HSE predicts that W replacing Ti (site 1 of 2) in Ni3Ti-type Pt3Ti (1 of 8 replaced) has a substitution energy of 3.19 eV.
SOGGA gives the neutral Se vacancy (next to 2 Pd and 1 Sn) in SnPd2Te3Se3 (Cm) (27-atom supercell) a density of states within about 0.4 eV of the Fermi level of 0.472 states/eV per atom.
r²SCAN+D3(BJ) predicts that Ni replacing Nb in 1T-niobium disulfide (P-3m1) (1 of 9 replaced) has a density of states within about 0.4 eV of the Fermi level of 0.486 states/eV per atom.
PBEsol+DMFT predicts that the (110) surface of NbRh2Al3 (P4/mmm) (6.2 Å film) has a largest lasting moment of a d shell in the paramagnet of 0.372 μB, a largest instantaneous moment of a d shell of 1.790 μB and a mass enhancement of the quasiparticles of 1.167.
TM gives a (001) slab of Au2RbPSe4 (I222) (t_film = 13.1 Å) a calculated band gap of 1.78 eV.
DFT-LDA gives the neutral In vacancy (11-fold site) in In2Cu (I41/acd) (24-atom supercell) a density of states within about 0.4 eV of the Fermi level of 0.341 states/eV per atom.
r²SCAN predicts that SrBiVO5 (P-1) has a volume of 15.9 Å³/atom.
GGA-PBEsol predicts that neutral Ni on the Al site in AlNiCoFe (F-43m) (32-atom simulation cell, with respect to the elemental phases) has a defect formation energy of 1.25 eV.